Computed values

amorphous InGaZnO4 of low density (4.75 g/cm³), O atom (bonded to 2 Ga and 1 Zn; 3.38 Å from the defect) at an O vacancy (charge 0; the missing O was bonded to 3 In; nearest metals In at 1.8 Å, In at 1.9 Å, In at 2.3 Å, Ga at 3.2 Å and Zn at 3.6 Å)
functional: r²SCAN
remark: such values missed their lab check; a learned potential made the glass
nuclear quadrupole coupling constant C_Q of ¹⁷O: 5.67 MHz
asymmetry parameter of the nuclear quadrupole interaction: 0.34